Calculated properties

1. SrPbCl4 (R-3m), (11-20) surface, 5.0 Å film: PBE electron affinity 2.91 eV
2. ScInGa$_2$O$_6$ (P-3m1, No. 164), point defect Pb$_{Ga}$, 1 in 6: PBEsol substitution energy 3.86 eV